Calculated properties

Q: What does AM05 give for the magnesium mercury selenide MgHgSe2 (space group #156)?
A: The mean atomic volume is 27.9 A^3/atom.